| formula | symmetry | case | functional | remark | result |
|---|---|---|---|---|---|
| tetragonal Ba$_{3}$PbCa$_{4}$Te$_{8}$ | I4/mmm | - | PBEsol | - | mixing enthalpy with respect to P4/mmm BaCaTe$_{2}$ and P4/mmm PbCaTe$_{2}$ 6.590 meV/atom; hole effective mass (harmonic mean over directions) 0.375 m_e |
| monoclinic hafnium triselenide | P2$_{1}$/m | germanium-for-selenium substitution (site 1 of 3), substituted fraction x = 1/24 | BEEF-vdW | doubtful: it includes the strain energy of another functional's geometry | substitution energy E$_{sub}$ 1.78 eV |
| Nb3WVC5 | R3m | neutral C vacancy (site 5 of 5), 40-atom cell, from the pure elements | HSE06 | doubtful: it includes the strain energy of another functional's geometry | defect formation enthalpy ΔH$_{f}$ -0.83 eV |
| hexagonal EuCdSn | P6$_{3}$mc | - | MACE-MPA-0 (machine-learned potential) | - | mean atomic volume 28.1 Å³/atom |